Simulation summary

| Crystal | System | Theory | Remark | log10 of the permeation coefficient in mol/(m·s·Pa) (low-pressure limit, 25 °C, median of 5 cells) | log10 of the permeation coefficient in mol/(m·s·Pa) (low-pressure limit, 200 °C, median of 5 cells) | log10 of the permeation coefficient in mol/(m·s·Pa) (low-pressure limit, 400 °C, median of 5 cells) | log10 of the permeation coefficient in mol/(m·s·Pa) (low-pressure limit, 900 °C, median of 5 cells) |
|---|---|---|---|---|---|---|---|
| non-crystalline HfSiO4 | one Kr atom | transition-state theory on r²SCAN on r²SCAN+rVV10 geometries | not checked against measurements; a learned potential made the glass; uncertain by an order of magnitude or more; a real film may be far more permeable; in some cells the top is approximate, as no saddle converged | -66.0 | -46.9 | -37.2 | -27.4 |